DFT results

Formula; Symmetry; System; Functional; Result; expt.
manganese cadmium silicide (Mn2CdSi); P4/mmm; -; r2SCAN meta-GGA; "DOS within ~0.4 eV of EF 0.490 states/eV per atom; spin polarization near the Fermi level -29.97 %; largest local spin magnetic moment μ_spin 2.715 μ_B"; -
TiSi3C4 (11-20); P3m1; 6.3 Å film; GGA-PBE; CBM depth below vacuum 3.8 eV; -
zirconium ruthenium nitride (ZrRuN2); R-3m; (11-20) face, 8.3 Å film; GGA-PBEsol; work function Φ 3.8 eV; -
magnesium zinc oxide (MgZnO2); C2/m; Au_Zn center (site 2 of 2), 1 in 6; r2SCAN0; "calculated widest band gap in the vicinity of the Fermi level 2.909 eV; calculated energy of the lowest unoccupied state relative to the highest occupied state 2.909 eV; total spin magnetic moment of the cell 1 μ_B; largest local spin magnetic moment μ_spin 0.526 μ_B"; Mg0.5Zn0.5O (alloy): band gap = 4.5 eV (film)